orthorhombic TiPbO2Se (Pmm2)
functional: SevenNet-0 (machine-learned potential)
lowest optical phonon frequency at Γ (imaginary shown as negative): -86.10 cm-1